DFT results

1. hexagonal aluminum nitride [#186], WZ, (112̄2)[112̄3̄] shear loading, other σij = 0: r²SCAN length of the most stretched Al–N bond at 14% shear strain 1.909 Å, length of the most stretched Al–N bond at 15.8% shear strain 1.908 Å, length of the most stretched Al–N bond at 17.5% shear strain 1.902 Å